First-principles data

compound & system & functional & shortest Pd–Si bond length, q = 0 [Å] \\
\hline
Si & interstitial Pd (Pd$_\text{i}$) & DD-RSH-CAM & 2.44 \\